{"formula": "monoclinic Al5NiRu4", "sg": "#12", "case": "+3% uniaxial deformation along [010]", "xc": "r²SCAN", "V/N [Å³ per atom]": 13.2}